When the gas-phase reaction Ga(NEtMe)3 + H2S → Ga(NEtMe)2(SH) + HNEtMe is calculated with PBE0-D3(BJ) (remark: not checked against measurements; the reactants first form a complex; the barrier from the reactants' complex may be much higher), the single-step enthalpy barrier at 298 K from separated reactants is -19.0 kJ/mol and the Eyring activation entropy of one step at 298 K and 1 bar, with separated reactants as reference is -168 J/(mol K).
When hydrogen at the arsenic position in zincblende GaAs (off-centre H configuration, q = +2, n_def = 1 × 10^20 cm^-3, phonon–electron scattering omitted) is calculated with HSE06 (partly with r2SCAN force constants) + T-matrix and Boltzmann transport (remark: the same calculation in r2SCAN missed its lab check on dopants that give free carriers; rough, as an atom is too loosely held to be harmonic), the average defect scattering rate of 0.5 THz phonons from mass contrast alone is 0.011 ns⁻¹, the average defect scattering rate of 1 THz phonons from mass contrast alone is 0.18 ns⁻¹, the average defect scattering rate of 1.5 THz phonons from mass contrast alone is 1.0 ns⁻¹, the average defect scattering rate of 2 THz phonons from mass contrast alone is 4.8 ns⁻¹, the average defect scattering rate of 3 THz phonons from mass contrast alone is 29 ns⁻¹ and the average defect scattering rate of 4 THz phonons from mass contrast alone is 12 ns⁻¹.
When an O atom (bonded to 1 In, 1 Ga and 1 Zn at 1.84 to 2.02 Å) in low-density a-InGaZnO4 model with ρ = 5.24 g·cm⁻³ (defect-free quenched configuration #8) is calculated with LAK on r2SCAN geometries (remark: such values missed their lab check; a learned potential made the glass), the ¹⁷O quadrupole coupling C_Q (eQV_zz/h) is 4.87 MHz.
We ran transition-state theory on rev-vdW-DF2//r2SCAN+rVV10 on the reaction Hf(NMe2)4 → C8H23HfN4* + H* (by C-H scission; Hf(NMe2)4 = tetrakis(dimethylamido)hafnium) at a full inhibitor layer of hexafluoroacetylacetone (enol) (bound by Hhfac → C5HO2F6* + ½ H2; 2.7 per nm²), less one molecule per cell, on bare Cu(111) (1.48 nm² cell, gas at 10 Pa) (remark: not checked against measurements; a product has no bond to the surface, and might desorb; an unconfirmed saddle; assumes that the H is carried off; the inhibitors move aside, over an unknown barrier; with estimated vibrations) and found that its log10 of the site-normalized net reaction rate in s⁻¹ at 150 °C, with competing channels neglected is -1.9, its log10 of the site-normalized net reaction rate in s⁻¹ at 250 °C, with competing channels neglected is -2.6 and its log10 of the site-normalized net reaction rate in s⁻¹ at 350 °C, with competing channels neglected is -3.0.
When the first TS of the aqueous SiF3-OSi(OH)3 + H3PO4 reaction (Si-O bond breaking, cluster model of SiO2) (3 further explicit waters, etchant at 1 mol/L, associative path; at this point: Si-O forms and H transfer) is calculated with B3LYP-D4/C-PCM, the interatomic distance r(Si-O) for the bond to the departing group is 1.600 Å, the imaginary frequency magnitude is 168 1/cm, the interatomic distance r(Si-O) for the developing bond is 2.247 Å and the angle θ between the incipient bond and the bond to the leaving group (LG) is 85 °.
When ML HfS2 atop polar ML CuInP2S6 (polar layer strained into a √3×√3 on 1×1 coincidence cell at 30° rotation, with both its copper side and its dipole facing HfS2) is calculated with rev-vdW-DF2 (remark: not checked against measurements), the valence band maximum with respect to the top-surface vacuum level is -6.152 eV and the conduction-band minimum (CBM) measured from the upper-surface vacuum level is -5.350 eV.
When the reaction Ru(tmm)(CO)3 → Ru(tmm)(CO)2* + CO (Ru(tmm)(CO)3 = tricarbonyl(trimethylenemethane)ruthenium) at a full inhibitor layer of butyltrihydroxysilane (bound by Si(nBu)(OH)3 + NH2* → SiC4H11O3* + NH3; 3.4 per nm²) on amorphous Si3N4 film surface with NH2 and NH site densities of 4.3 and 4.3 nm⁻², respectively (slab cell with a surface area of 1.16 nm²) is calculated with optB88-vdW//r2SCAN+rVV10 (remark: not checked against measurements; from a constrained structure, not a true saddle; its edge-sharing tetrahedra may be unusually reactive; one patch of a glass that a learned potential made; the slab has a lower form), the energy of the transition state with respect to the separated reactants is 3.86 eV, the activation barrier from the adsorbed state is 4.59 eV and the change in transition-state energy on inhibition, inhibited minus uninhibited, most favourable site on each surface is 3.15 eV.
When the restructured bare (010) surface of β-Ga2O3 following adsorption of 10.2 molecules of HBr per square nanometer (A = 1.37 nm² per surface cell) is calculated with RPBE//r2SCAN+rVV10 (remark: a rebuilt layer, which a real surface needn't reach), the E_vac(modified) − E_vac(unmodified), each relative to the potential deep in the slab is 0.26 eV.
We ran r2SCAN+rVV10 on the reaction Ca-O + H2O → Ca-OH + H-O of one molecule with one Ca-O bond in CaMgSi2O6 glass (at one 2.45 Å bond picked for a low transition state and for a low product, with the attacked Ca bonded to 5 O, and the leaving O to 1 Si, 1 Mg and 1 Ca at angles of 98° and 137° to the bond) (remark: a learned potential made the glass; other bonds change too) and found that its ΔE_ZPE (free gas + empty glass → pre-reactive complex) is 0.09 eV and its ΔZPE of reaction (vs. free molecule + bare glass) is 0.13 eV.
When the reaction O-H* + MoCp2H2 → O-MoH2(C5H5)* + CpH (MoCp2H2 = bis(cyclopentadienyl)dihydridomolybdenum) at a full inhibitor layer of acetic acid (bound by AcOH + OH* → C2H3O2* + H2O; 5.4 per nm²) on amorphous Al2O3 surface with an OH density of 7.2 nm⁻² (slab cell with a surface area of 1.11 nm²) is calculated with r2SCAN+rVV10 (remark: one patch of a glass that a learned potential made; the reference layer relaxed to a lower form; the slab has a lower form), the partial charge of the reacting O atom at the transition state from Bader analysis is -1.41 e, the partial charge of the reacting H atom at the transition state from Bader analysis is 0.45 e, the partial charge of the reacting Mo atom at the transition state from Bader analysis is 1.59 e and the partial charge of the reacting C atom at the transition state from Bader analysis is -0.23 e.
When a Si atom (in C2H6NSi; bonded to N, and to 3 Rh of the surface) of reacted SiH3(NMe2) (split into C2H6NSi (on Rh) and 3 × H (on Rh)) on pristine Rh(111) (1.01 nm⁻² coverage) is calculated with r2SCAN ΔSCF on r2SCAN+rVV10 geometries (remark: not checked against measurements; other products may be lower), the core-level Si 2p3/2 binding-energy shift (relative to Si bonded to 3 H and N in gaseous SiH3(NMe2), after adding the adsorbate-free surface's work function) is -2.23 eV, the initial-state part of the Si 2p3/2 shift (relative to Si bonded to 3 H and N in gaseous SiH3(NMe2), after adding the adsorbate-free surface's work function) is 1.32 eV and the final-state (screening) part of the Si 2p3/2 shift (relative to Si bonded to 3 H and N in gaseous SiH3(NMe2), after adding the adsorbate-free surface's work function) is -3.55 eV.
When initially bare AlN(10-10), after adsorbing 6.5 HBr per nm² (0.93 nm² cell) is calculated with r2SCAN+rVV10, the mean QTAIM (Bader) atomic charge in the starting surface, surface Al subsequently bonded to 1 added Br is 2.43 e, the mean net atomic charge (Bader) after modification, surface Al with 1 added Br neighbors is 2.47 e, the mean Al–N back-bond length before modification, for back bonds that stay intact, surface Al bonded to 1 of the added Br is 1.810 Å and the mean interatomic distance along intact Al–N back bonds in the modified surface, for surface Al binding 1 added Br is 1.892 Å.